Formula & System & Method & Remark & Result \\
\hline
SiO2(101) surface in the α-cristobalite phase with a silanol number of 4.9 OH/nm² (single silanols) & etch step (*O)2SnF2 + HF(g) → (*O)SnF3···*OH (HF adding across the Sn-O back bond; once the site has reacted with 1 HF; Sn in place of the reacting Si atom; the site also has a dative bond to *OH), A_cell = 1.63 nm² & r2SCAN+rVV10 & - & E_HOMO (slab, before reaction, vs. vacuum) -8.36 eV; lowest unoccupied level of the slab relative to the vacuum level before reaction -3.52 eV; out-of-plane dipole change per cell at the transition state (relative to the surface before reaction, positive outwards) -0.13 e Å \\
β-Si3N4(0001) with 6.0 NH2 and 6.0 NH per nm² & etch step (*N)2(*NH)SiH + HCl(g) → (*N)2(*NH)SiCl + H2(g) (HCl replacing H), 1.50 nm² cell & r2SCAN+rVV10 & - & highest occupied energy level of the slab relative to vacuum after the reaction step and removal of any gaseous product -4.51 eV; lowest unoccupied energy level of the slab relative to vacuum after the reaction step and removal of any gaseous product -0.60 eV; dipole moment change Δμ_z per cell (z pointing out of the surface, after minus before the step, any volatile product removed) -0.15 e Å \\
Si(100)-(2×1), with one Cl on each dimer atom & etch step (*Si)2(*SiCl)Si• + HCl(g) → (*Si)2(*SiCl)SiCl + H(g) (the dangling bond taking Cl from HCl), 1.18 nm² cell & r2SCAN+rVV10 & its k-points omit Γ, so the gap may be too wide & E_HOMO (slab, before reaction, vs. vacuum) -6.04 eV; lowest unoccupied level of the slab relative to the vacuum level before reaction -4.92 eV; highest occupied energy level of the slab relative to vacuum after the reaction step and removal of any gaseous product -6.21 eV; lowest unoccupied energy level of the slab relative to vacuum after the reaction step and removal of any gaseous product -4.70 eV \\
hydroxylated monoclinic HfO2(001), with 7.6 bridging OH per nm², after adsorbing 1.9 HF per nm² & 1.05 nm² cell & HSE06//r2SCAN+rVV10 & - & valence band maximum of the slab relative to vacuum -7.64 eV; CBM of the slab vs. vacuum -1.73 eV \\